Computed values

At the HSE06@PBE level, hexagonal Mg1 S1 (10-10) (P6<sub>3</sub>mc, No. 186) (thickness t = 10.5 Å) shows a theoretical E<sub>g</sub> of 1.36 eV.